Calculated properties

Calculations on MgRhCuIn [Pmmm] with DFT-r2SCAN yield a volume of 15.7 Å³ per atom.